First-principles data

Calculations on U3AsN4 (space group P4/mmm, #123) with DFT-r2SCAN yield a largest atomic moment of 1.02 μB, a magnetisation of 0.28 T, a size of the spin polarisation at Fermi level of 100 % and a lead of parallel spins over the best other order of 13 meV per magnetic atom.